{"formula": "Hf5In2", "sg": "P-1", "case": "lead dopant on an indium site, sublattice concentration 1/8", "xc": "MACE-MPA-0 (machine-learned potential)", "substitution energy E_sub [eV]": 0.39}